DFT results

B3LYP-D4/C-PCM with 12 explicit outer waters predicts that aqueous-phase [Cu(H₂PO₄)(H₂O)₂] (T-shaped, singlet, ligand bound by 1 phosphoryl O, protonated at phosphoryl O ×2; ligand, in any protonation state: phosphate) has a mean bond length from Cu to the ligand's phosphoryl O of 1.937 Å, a mean bond length from Cu to water of 2.144 Å, a number of hydrogen bonds donated to the outer waters of 5 and a number of hydrogen bonds accepted from the outer waters of 6.